{"compound": "Mn2IrRh2PtAlGa", "space_group": "I212121", "method": "WC", "remark": "doubtful: it includes the strain energy of another functional's geometry", "mixing enthalpy with respect to P-4m2 Mn2IrRh2PtAl2 and P-4m2 Mn2IrRh2PtGa2 [meV per atom]": -0.817}